HSE06 ΔSCF on r2SCAN+rVV10 geometries gives a surface Ti atom (bonded to 5 O, and to O of the adsorbate; 1.3 Å below the adsorbate-free surface's top heavy atom) beside reacted MoO2Cl2 (split into ClMoO2 (on O and Ti) and Cl (on Ti)) on bare rutile TiO2(110) (coverage 0.87 per nm²) (remark: its lab check passed, but had no case like this; other products may be lower; less sure for a transition metal in a compound) an EB(Ti 2p3/2) − EB(substrate Ti 2p3/2) of 0.38 eV.

r2SCAN ΔSCF on r2SCAN+rVV10 geometries predicts that a surface Ti atom (bonded to 7 Si, and to O and C of the adsorbate; level with the adsorbate-free surface's top heavy atom) beside intact adsorbed COS on clean C54-TiSi2(001) (adsorption density 0.64 nm⁻²) (remark: its lab check passed, but had no case like this; the thin slab distorts; the surface is metastable, as it has a lower form; partly dissociated, with a bond stretched by over 18%) has an EB(Ti 2p3/2) − EB(substrate Ti 2p3/2) of 0.66 eV, an initial-state contribution to the substrate-referenced titanium 2p3/2 binding-energy shift of 0.91 eV and a final-state (screening) contribution to the Ti 2p3/2 binding energy shift from the substrate line of -0.25 eV.

PBEsol ΔSCF on r2SCAN+rVV10 geometries gives a surface Ti atom (bonded to 5 N, and to F of the adsorbate; 0.2 Å above the adsorbate-free surface's top heavy atom) beside the adsorbed product of the step WF6 → WF5* + F* on bare TiN(100) (coverage 0.86 per nm²) (remark: its lab check passed, but had no case like this; the program warned about the relaxation's electronic state; the product may have lower forms) an EB(Ti 2p3/2) − EB(substrate Ti 2p3/2) of 0.71 eV.